Simulation summary

With HSE06 hybrid DFT, we obtain for Al1 Mn1 Nb1 (P6₃/mmc, #194) (fixed NbMnGa cell) a magnetic moment per atom of 0.88 μ_B/atom. Calculations on NiGe (P213) with r2SCAN meta-GGA yield an electronic density of states near the Fermi level (within about 0.2 eV) of 0.380 states/eV per atom. With HSE06 hybrid DFT, we obtain for Au2CuIn (P4/mmm) an electronic density of states near the Fermi level (within about 0.2 eV) of 0.231 states/eV per atom and a mean magnitude of the group velocity on the Fermi surface of 14.24 10⁵ m/s. With DFT (PBEsol), we obtain for Ge1 In1 P1 (P6₃mc, #186) an electronic density of states near the Fermi level (within about 0.2 eV) of 0.386 states/eV per atom.